Simulation summary

* SiC [P63mc], 4H polytype, in compression along [0001], other stresses relaxed: r2SCAN meta-GGA transverse strain (perpendicular to the load and to [2-1-10], at 0.8% compressive strain) 0.1 %, transverse strain (perpendicular to the load and to [2-1-10], at 2% compressive strain) 0.2 %, transverse strain (perpendicular to the load and to [2-1-10], at 4% compressive strain) 0.4 %, transverse strain (perpendicular to the load and to [2-1-10], at 6% compressive strain) 0.6 %, transverse strain (perpendicular to the load and to [2-1-10], at 8% compressive strain) 0.9 %, transverse strain (perpendicular to the load and to [2-1-10], at 10% compressive strain) 1.3 %
* cobalt disilicide (CoSi2) [Fm-3m], CaF2 prototype, tensile axis ∥ [111], constant hydrostatic P = 4 GPa, other σij relaxed, σ = ε = 0 under pressure alone: r2SCAN meta-GGA (remark: the structure may change to another form before the highest stress) transverse strain (along [1-10], at 9.4% tensile strain) -2.9 %, transverse strain (along [1-10], at 10% tensile strain) -3.1 %, transverse strain (along [1-10], at 12.5% tensile strain) -3.7 %, transverse strain (along [1-10], at 15% tensile strain) -4.1 %, transverse strain (along [1-10], at 17.5% tensile strain) -4.5 %, transverse strain (along [1-10], at 20% tensile strain) -4.9 %